Simulation summary

slab model of the orthorhombic Pca21 Hf0.5Zr0.5O2 (111) surface (free-standing, 6 cation layers), polar axis c, Hf and Zr in alternate planes, with 1 × (OH⁻ added on the positive face and H⁺ added on the negative face), doped with 2 N for O and 1 O vacancy per 45 Å² cell, dopants in the outermost cation layer at the polarization's positive face; one-shot HSE06 on r2SCAN+rVV10 orbitals and geometries (remark: not checked against measurements; includes a lasting rearrangement of the host); solution energy (taking up NH3 and giving off H2O) 1.886 eV per N
a single Re adatom on bare TaC(100); rev-vdW-DF2 (remark: the same calculation in r2SCAN+rVV10 missed its lab check on metal adatoms; functionals disagree on its spin); adsorption energy from the free atom (negative if bound) -4.549 eV
amorphous Ga-Zn oxide (Ga:Zn = 1:2), O atom (bonded to 1 Ga and 3 Zn at 1.88 to 2.04 Å), defect-free, quenched sample 6; HSE06 on r2SCAN geometries (remark: such values missed their lab check; a learned potential made the glass); quadrupole coupling C_Q of ¹⁷O -2.99 MHz
an O vacancy near the interface of orthorhombic Hf0.5Zr0.5O2(100) on amorphous Al2O3, 0.1 Å into the orthorhombic Hf0.5Zr0.5O2 from interface 2, at a site bonded to 1 Al + 1 Hf + 1 Zr; TASK (remark: one site in one model; the same calculation in HSE06 missed its lab check); transition level above valence band of orthorhombic Hf0.5Zr0.5O2 (+2/0) 3.82 eV
amorphous InGaZnO4 with 6.9 OH per nm², band of the antisymmetric deformation of SiH3 bonded to O (one mode per cell) at the reacting site before the step O-H* + O-SiH3* → (O)2SiH2* + H2 (earlier: SiH3(NiPr2) binds at O-H and loses NiPr2 as HNiPr2), 1.2 nm² cell; rev-vdW-DF2 (remark: such values missed their lab check in r2SCAN+rVV10; one small patch, and a learned potential made the glass); harmonic wavenumber 910 cm-1
bare amorphous Al2O3, recoil ejection of O from the surface, kick along the outward normal to the O atom, which has 2 O-Al bonds to the surface and is outermost, 1.11 nm² cell at 0 K; DFT (r2SCAN) (remark: not checked against measurements; a learned potential made the glass); frozen-atom removal energy (to take neutral O far away with every atom frozen) 8.59 eV
bare Mo(110), band of the antisymmetric W-Cl stretch of Cl bonded to Mo and W (one mode per cell) at the reacting site after the step WCl5 → WCl4* + Cl*, 1.1 nm² cell; rev-vdW-DF2 (remark: the product may have lower forms); mean length of the stretching bonds 2.400 Å
clean TiN(100), surface Ti atom (bonded to 5 N, and to Br of the adsorbate; level with the adsorbate-free surface's top heavy atom; one of 4 alike) beside intact adsorbed TiBr4, adsorption density 0.86 nm⁻²; r2SCAN+rVV10; shortest bond length Ti-N 2.08 Å; longest bond length Ti-N 2.19 Å; bond length Ti-Br (to the adsorbate) 2.66 Å
amorphous-phase As2Se3, one H2 molecule, most stable site in a single supercell, center 2.9 Å from the nearest unperturbed host atom, shortest guest–host distance d(H–Se) = 2.87 Å; rev-vdW-DF2 on r2SCAN+rVV10 geometries (remark: not checked against measurements; a learned potential made the glass); solution energy (from the free gas, negative if bound) -0.04 eV
SiO2/Si0.75Ge0.25(110) strained to Si, Si dangling bond (backed by three Si, a centre of the Pb family) near the interface, 0.9 Å into the Si0.75Ge0.25 from interface 1, total charge 0, reaction: Si• + NH3 → Si-NH2 + H; DFT (r2SCAN) (remark: one path at one site in one model; the bonds that change differ from those named; the released atom ends up bonded, not free; the products have a lower arrangement; not checked against measurements); reverse barrier 0.23 eV
Cu(acac)2 adsorbed on Al-terminated θ-CuAl2(001) precovered with 21.9 Cu per nm², 1.83 nm² cell, acac: acetylacetonate; rev-vdW-DF2 (remark: this method missed its lab check on clean surfaces; the surface itself rearranges; the layer rearranges into a lower form than its reference; an adsorbed state may be short-lived; it may split as it lands; the layer is metastable; the clean surface was searched harder than the layer); change in adsorption energy from the clean surface (positive if weaker) 1.16 eV
amorphous indium zinc oxide with an atomic In:Zn ratio of 1:2, O atom (bonded to 4 Zn; 3.28 Å from the defect) at an O vacancy holding one H (charge -1; as H on metal; the missing O was bonded to 5 Zn; nearest metals Zn at 1.8 Å, Zn at 1.9 Å, Zn at 2.1 Å, Zn at 2.2 Å and Zn at 2.3 Å); DFT (r2SCAN) (remark: not checked against measurements; a learned potential made the glass; it may ionize in a larger cell; metals trap two of the electrons, and in HSE06 such forms are almost never as stable as charge +1; without the cell's charged background, about 0.2 eV higher per unit of positive charge; with the core hole its sign may differ); initial-state O 1s binding-energy shift (relative to its element's mean in the defect-free film) -0.10 eV; initial-state O 1s binding-energy shift (relative to the same atom without the defect) 0.07 eV